Calculated properties

| crystal | system | functional | calculated direct gap E$_{g}$,dir [eV] |
|---|---|---|---|
| half-Heusler TiCoAs | +3% shear strain between [001] and [110] | r2SCAN | 2.143 |